Simulation summary

- orthorhombic Ga1 Ir2 [Pmma], neutral Ir vacancy (V(Ir)), Ir-rich: r2SCAN ΔE_f 0.8 eV
- monoclinic Ge1 O14 Si3 W2 [P2]: r2SCAN Wulff area ratio A_{hkl}/A_total for the dominant form 76 %
- rhombohedral Ni1 O6 V3 [R-3], neutral O vacancy (Vac(O)): r2SCAN change in total cell magnetization due to one vacancy 2 μ_B
- Cs6Pt5 [R-3]: r2SCAN volume per atom 34 A^3/atom